DFT results

With r²SCAN with a full core hole, we obtain for an O atom (neighbours Ga at 1.81 Å (which has 4 O), Zn at 1.93 Å (4 O), Zn at 1.95 Å (4 O)) in amorphous InGaZnO4 of low density (5.24 g/cm³) (defect-free, quenched sample 5, 1 eV broadening, energy scale calibrated to ZnO's measured peak) (remark: such values missed their lab check; a learned potential made the glass) a photon energy at which the O K-edge absorption cross section first reaches 0.25 Mb of 532.20 eV, a spectral centroid Ec of the oxygen K-edge absorption in the range 528 to 548 eV of 538.85 eV, an O K-edge XAS peak position (1st of 3 peaks) of 533.9 eV, an energy position of oxygen K-edge XANES peak 2 of 3 of 536.6 eV and a hν at O K-edge XAS peak 3 of 3 of 538.6 eV.